Within r²SCAN, tetragonal Mn3FeAl4 (P4/mmm) is found to have a modulus of rigidity (G) of 69 GPa and a Young's modulus of 170 GPa. tetragonal SrTh13RuS13 (P4/mmm) was studied in r²SCAN, where its modulus of rigidity (G) equals 40 GPa and its Young's modulus equals 107 GPa.